With r2SCAN+rVV10, we obtain for TiTa2Se4 [C2/m, monoclinic] a G-modulus of 57 GPa and a Young's modulus (Y) of 143 GPa.